[DFT-PBEsol] HfZr₂Cr₂N₅ (space group C2/m, #12), (001) surface plane, 9.8 Å film: work function = 2.4 eV
[DFT-r2SCAN] Hf₆AlAs₂ (space group P6̄2m, #189), (101̄0) surface plane, 6.3 Å film: work function = 3.8 eV
[DFT-r2SCAN] MoCr₃Rh₄ (space group I4/mmm, #139), (100) surface plane, 5.6 Å film (remark: not the ground state; doubtful): work function = 4.6 eV
[DFT-PBEsol] Ta7Cr6, (10-11) film, about 8 Å thick, with W for the outermost Cr: work function = 4.3 eV
[DFT-r2SCAN] Sc₂Co₃Si (space group P6₃/mmc, #194), (101̄0) surface plane, 12.9 Å film: work function = 3.6 eV
[DFT-PBEsol] Cr₃NAs (space group I4/mcm, #140), (100) surface plane, 5.3 Å film (remark: doubtful: the cells may be in different spin or electronic states, so their differences needn't come from the stated change): work function = 3.8 eV
[WC] IrPtGe₂ (space group P2₁/m, #11), (010) surface plane, 7.4 Å film: work function = 4.7 eV
[HSE12] Mn₄Co₃Ni (space group I4/mmm, #139), (100) surface plane, 6.0 Å film: work function = 4.0 eV
[DFT-PBEsol] Co3Zn (space group R-3m), (10-10) surface, 4.3 Å film: work function = 4.6 eV
[DFT-r2SCAN] LiScPdGe (space group F4̄3m, #216), (110) surface plane, 8.8 Å film: work function = 2.7 eV
[DFT-PBEsol] bcc Ta, (001) surface plane, 14.8 Å film: work function = 3.9 eV; vs measured: work function 4.15 eV (single crystal, (001) face)
[DFT-r2SCAN] KNi₂Sb₂P₂ (space group Immm, #71), (100) surface plane, 12.6 Å film: work function = 3.8 eV
[DFT-r2SCAN] SrCaNb2O6 (space group I-42m), (100) surface, 8.4 Å film: work function = 2.6 eV
[optPBE-vdW] SrY₃In₂ (space group Pmc2₁, #26), (110) surface plane, 9.3 Å film: work function = 3.5 eV
[HISS] ScAuAg, (110) film, about 7 Å thick, with Pd for the outermost Ag: work function = 3.9 eV
[DFT-r2SCAN] Sr₂Ni₃ (space group P3̄m1, #164), (112̄0) surface plane, 8.1 Å film: work function = 2.8 eV
[DFT (LDA)] Co₃AgCu₃ (space group R3m, #160), (112̄0) surface plane, 3.8 Å film: work function = 4.4 eV
[DFT-HSE06] Ba6NiAu (space group P-31c), (10-10) surface, 13.3 Å film: work function = 2.3 eV
[DFT-PBEsol] Sc₅Co₄Cu (space group P4/mmm, #123), (101) surface plane, 12.0 Å film: work function = 3.6 eV
[DFT-r2SCAN] Ti (space group R3̄m, #166), (112̄0) surface plane, 7.2 Å film: work function = 3.3 eV; vs measured: Ti (P63/mmc): work function 4.3 eV (typical literature value)
[vdW-DF-C09] Ir₃Cu₄Al₃ (space group P2/m, #10), (100) surface plane, 22.5 Å film (remark: doubtful: the cells may differ in a second way, such as a distortion that only some of them made, so their differences needn't come from the stated change): work function = 4.5 eV
[DFT-PBEsol] Ta₃W (space group R3̄m, #166), (0001) surface plane, 5.6 Å film: work function = 3.9 eV
[WC] Hf₃ZrBi₂As₂ (space group P3m1, #156), (112̄0) surface plane, 3.9 Å film: work function = 4.4 eV
[HSEsol+SOC] MgScAu₂Si₂ (space group P6̄m2, #187), (112̄0) surface plane, 8.4 Å film: work function = 4.4 eV